Computed values

Compound  Case  Method  Remark  γ (relative to bulk and molecular H2) [J m⁻²]
lonsdaleite Ge(0001) surface  6.6 Å film with H-terminated surfaces  PET-OMAD-S (machine-learned potential)  -  0.265
zinc-blende Si0.5Ge0.5(110) surface  3.9 Å film with H-terminated surfaces  PBE+D2  doubtful: it includes the strain energy of another functional's geometry  0.370